{"compound": "strontium zirconium selenide", "space_group": "Pnma", "system": "(010) face, 7.9 Å film", "method": "HISS", "remark": "doubtful: it includes the strain energy of another functional's geometry", "surface formation energy [J m⁻²]": 0.58}
{"compound": "BaVN3", "space_group": "Cmcm", "system": "(100) surface, 8.5 Å film", "method": "DFT (PBEsol)", "remark": "doubtful: the cells may differ in a second way, such as a distortion that only some of them made, so their differences needn't come from the stated change", "surface formation energy [J m⁻²]": 1.26}
{"compound": "Sn₂Ge₃SeTe₄", "space_group": "R3m", "system": "(11-20) face, 8.7 Å film", "method": "HSE06 hybrid DFT", "surface formation energy [J m⁻²]": 0.21}
{"compound": "WPt₂Ge₃", "space_group": "Pmc2₁", "system": "(010) face, 9.3 Å film", "method": "r2SCAN+SOC", "remark": "doubtful: it includes the strain energy of another functional's geometry", "surface formation energy [J m⁻²]": 2.14}
{"compound": "wurtzite magnesium monosulfide", "space_group": "P6₃mc", "system": "(11-20) face, 14.1 Å film", "method": "r2SCAN+D4", "remark": "doubtful: it includes the strain energy of another functional's geometry", "surface formation energy [J m⁻²]": 0.73}
{"compound": "HgIn4P4S", "space_group": "R3m", "system": "(11-20) surface, 8.3 Å film", "method": "PET-MAD-S 1.6 (machine-learned potential)", "surface formation energy [J m⁻²]": 0.61}
{"compound": "KLiS", "space_group": "P63/mmc", "system": "(11-20) surface, 10.4 Å film", "method": "HSE06 hybrid DFT", "surface formation energy [J m⁻²]": 0.49}
{"compound": "bcc elemental iron", "space_group": "Im-3m", "system": "(110) face, 11.8 Å film", "lab value": "Fe (Im-3m): mean surface energy 1.95 J/m² (in ultra high vacuum or helium)", "method": "PET-OMat-S (machine-learned potential)", "surface formation energy [J m⁻²]": 2.58}
{"compound": "MnPt₆Ni₅", "space_group": "P2/m", "system": "(001) face, 19.4 Å film", "method": "HISS", "remark": "doubtful: it includes the strain energy of another functional's geometry", "surface formation energy [J m⁻²]": 1.41}
{"compound": "Cd5SSe2Te2", "space_group": "Cm", "system": "(010) surface, 4.4 Å film", "method": "PET-MAD-S 1.6 (machine-learned potential)", "surface formation energy [J m⁻²]": 0.27}
{"compound": "CoZnSn", "space_group": "Ama2", "system": "(100) face, 10.3 Å film", "method": "HSE06 hybrid DFT", "remark": "doubtful: it includes the strain energy of another functional's geometry", "surface formation energy [J m⁻²]": 1.19}
{"compound": "Mg2YPd", "space_group": "Cmcm", "system": "(001) surface, 16.5 Å film", "method": "mBEEF", "remark": "doubtful: it includes the strain energy of another functional's geometry", "surface formation energy [J m⁻²]": 1.01}
{"compound": "Co₂Pt₂Ni₃", "space_group": "C2/m", "system": "(100) face, 4.0 Å film", "method": "HSE06 hybrid DFT", "remark": "doubtful: it includes the strain energy of another functional's geometry", "surface formation energy [J m⁻²]": 1.80}
{"compound": "ZnAl", "space_group": "P4/nmm", "system": "(100) surface, 9.8 Å film", "method": "r2SCAN meta-GGA", "surface formation energy [J m⁻²]": 0.91}
{"compound": "Sr2Sb2Te", "space_group": "I4/mmm", "system": "(100) surface, 6.4 Å film", "method": "HSE06 hybrid DFT", "remark": "doubtful: it includes the strain energy of another functional's geometry", "surface formation energy [J m⁻²]": 0.82}
{"compound": "MnAu₂Ga", "space_group": "Fm-3m", "system": "(110) face, 6.7 Å film", "method": "r2SCAN meta-GGA", "surface formation energy [J m⁻²]": 0.84}
{"compound": "Fr₂MoOCl₅", "space_group": "I4mm", "system": "(100) face, 7.3 Å film", "method": "BEEF-vdW", "remark": "doubtful: it includes the strain energy of another functional's geometry", "surface formation energy [J m⁻²]": 0.16}
{"compound": "copper indium disulfide", "space_group": "R3m", "system": "(11-20) face, 9.7 Å film", "method": "r2SCAN+D4", "surface formation energy [J m⁻²]": 0.55}
{"compound": "SrMgTiPt2", "space_group": "I-4m2", "system": "(100) surface, 8.5 Å film", "method": "DFT (PBEsol)", "surface formation energy [J m⁻²]": 1.24}
{"compound": "SrHgPb", "space_group": "P6₃mc", "system": "(11-20) face, 7.5 Å film", "method": "r2SCAN meta-GGA", "surface formation energy [J m⁻²]": 0.62}
{"compound": "EuRh2Ge2", "space_group": "I4/mmm", "system": "(100) surface, 6.2 Å film", "method": "DFT (PBEsol)", "surface formation energy [J m⁻²]": 1.63}
{"compound": "Mg2Y3Ag", "space_group": "P4/mmm", "system": "(110) surface, 5.2 Å film", "method": "DFT (PBEsol)", "surface formation energy [J m⁻²]": 1.07}
{"compound": "MgZn2", "space_group": "C2/c", "system": "(001) surface, 7.2 Å film", "method": "DFT (PBEsol)", "surface formation energy [J m⁻²]": 0.58}
{"compound": "Ni₂AgCu₅", "space_group": "Pmm2", "system": "(110) face, 4.2 Å film", "method": "EAM (force field)", "surface formation energy [J m⁻²]": 1.40}
{"compound": "MgZr", "space_group": "P4/nmm", "system": "(101) face, 8.7 Å film", "method": "HSE06 hybrid DFT", "remark": "doubtful: it includes the strain energy of another functional's geometry", "surface formation energy [J m⁻²]": 1.39}
{"compound": "CaBi2O6", "space_group": "P-31m", "system": "(11-20) surface, 11.1 Å film", "method": "SCAN+rVV10", "remark": "doubtful: it includes the strain energy of another functional's geometry", "surface formation energy [J m⁻²]": 1.24}
{"compound": "thallium(I) metaphosphate", "space_group": "P2₁/c", "system": "(001) face, 18.1 Å film", "method": "SevenNet-0 (machine-learned potential)", "surface formation energy [J m⁻²]": 0.12}
{"compound": "ordered InSe₀.₅S₀.₅", "space_group": "P2/m", "system": "(100) face, 18.5 Å film", "method": "optPBE-vdW", "remark": "doubtful: it includes the strain energy of another functional's geometry", "surface formation energy [J m⁻²]": 0.69}
{"compound": "ScPdCuSn", "space_group": "F-43m", "system": "(110) face, 4.5 Å film", "method": "r2SCAN meta-GGA", "surface formation energy [J m⁻²]": 1.24}
{"compound": "thallium gallium selenide", "space_group": "I4/mcm", "system": "(100) face, 4.0 Å film", "method": "SevenNet-0 (machine-learned potential)", "surface formation energy [J m⁻²]": 0.13}
{"compound": "MgY₄In₃", "space_group": "I4/mmm", "system": "(100) face, 5.2 Å film", "method": "DFT (PBEsol)", "surface formation energy [J m⁻²]": 1.10}
{"compound": "Rh₃PtAl₄", "space_group": "P4/mmm", "system": "(110) face, 6.2 Å film", "method": "DFT (PBEsol)", "surface formation energy [J m⁻²]": 1.97}